Simulation summary

With DFT (LDA), we obtain for Hf3Fe [Cmcm] (remark: doubtful: it includes the strain energy of another functional's geometry) a formation energy of -0.2 eV per atom.
Calculations on Au2GaSe3 [Cc] with MACE-MPA-0 (machine-learned potential) yield a formation energy of -0.2 eV per atom.
Calculations on In6AlN3As4 [R3m] with DFT-r2SCAN yield a formation energy of 0.1 eV per atom.
Calculations on Al6C3N2 [R-3m] with GAM yield a formation energy of 0.3 eV per atom.
With PET-OMat-S (machine-learned potential), we obtain for Ca4Au4AlCd [Pmmm] a formation energy of -0.7 eV per atom.
Calculations on Sb2AsSe2 [C2/m] with SOGGA (remark: doubtful: it includes the strain energy of another functional's geometry) yield a formation energy of -0.1 eV per atom.
With DFT-r2SCAN, we obtain for HfTaFe4 [P-3m1] a formation energy of -0.2 eV per atom.
With r2SCAN+SOC, we obtain for Sn6AlGa2N3 [C2/m] (remark: doubtful: it includes the strain energy of another functional's geometry) a formation energy of 0.5 eV per atom.
With DFT (LDA), we obtain for VSiCSn [Pmm2] (remark: doubtful: it includes the strain energy of another functional's geometry) a formation energy of 0.9 eV per atom.
Calculations on Pb4SSeTe2 [Imm2] with DFT (LDA) (remark: doubtful: it includes the strain energy of another functional's geometry) yield a formation energy of -0.5 eV per atom.
With N12, we obtain for C16H24I4CuN2 [C2] (remark: doubtful: it includes the strain energy of another functional's geometry) a formation energy of -0.2 eV per atom.
With DFT-PBEsol, we obtain for Ta3Co4Ge4 [Immm] a formation energy of -0.4 eV per atom.
Calculations on SnSi2 [Imma] with PET-OMat-S (machine-learned potential) yield a formation energy of 0.3 eV per atom.
Calculations on La4Ni3PtO10 [P-1] with DFT-r2SCAN yield a formation energy of -2.5 eV per atom.
With rVV10, we obtain for BiSb3Se3 [R-3m] a formation energy of -0.2 eV per atom.
Calculations on TaCoPtAl [F-43m] with SCAN yield a formation energy of -0.7 eV per atom.